DFT results

HSE06 run on Lu4Sc4GaAl7O24 in I4_1/a, #88 finished: static relative permittivity = 26.3
HSE06 run on Nd2Si2O7 in P-1, #2 finished: static relative permittivity = 12.9
r2SCAN run on pyrochlore La2Hf2O7 in Fd-3m finished: static relative permittivity = 26.7 [experimental value: La2Hf2O7 (pyrochlore, Fd-3m): static permittivity = 22 (298 K, approximate, 25 nm epitaxial film on Si(001), high frequency, C-V accumulation capacitance)]
r2SCAN run on Lu3Sc2Ga3O12 garnet finished: static relative permittivity = 16.2
r2SCAN+U run on Tl2WO4 in P-1, #2 finished: static relative permittivity = 16.9
r2SCAN run on BaPa2O6 in P-31m, #162 finished: static relative permittivity = 14.6
r2SCAN run on Sc2HfO5 in Cmcm, #63 finished: static relative permittivity = 12.8
r2SCAN run on Pb3SnO5 in Pmc2_1, #26 finished: static relative permittivity = 23.9
r2SCAN run on BiScO3 in C2/c finished: static relative permittivity = 35.9
HSE06 run on Ca6HfO8 in Fm-3m, #225 finished: static relative permittivity = 12.4
r2SCAN run on Sr2ZrGeO6 in R-3 finished: static relative permittivity = 24.9
HSE06 run on M'-YTaO4 in P2/c finished: static relative permittivity = 16.2
HSE06 run on LuHfTaO6 in P2_12_12_1, #19 finished: static relative permittivity = 24.6
r2SCAN run on perovskite YGaO3 in Pnma, #62 finished: static relative permittivity = 19.0
r2SCAN run on Lu2MgHfO6 in P2_1/c, #14 finished: static relative permittivity = 22.2
HSE06 run on Gd2MgZrO6 in P2_1/c, #14 finished: static relative permittivity = 23.1
HSE06 run on Lu2MgGeO6 in P21/c finished: static relative permittivity = 16.2
r2SCAN run on Pb2WO5 in C2/m, #12 finished: static relative permittivity = 18.0 [experimental value: Pb2WO5 (phase not stated): static permittivity = 16.4 (ceramic, microwave frequency)]
r2SCAN run on Ba5Sr2O5(O2)2 in P-1, #2 finished: static relative permittivity = 28.0
r2SCAN run on CaMgS2 in Pmmn, #59 finished: static relative permittivity = 19.5
HSE06 run on CaLa2ZrO6 in P2_1/c, #14 finished: static relative permittivity = 32.1
r2SCAN+rVV10 run on Cd14GeTe16 in Pmm2, #25 finished: static relative permittivity = 11.5
PBEsol+U run on double perovskite La2MgIrO6 finished: static relative permittivity = 21.7
r2SCAN run on Tm2Hf2O7 in Ama2, #40 finished: static relative permittivity = 23.1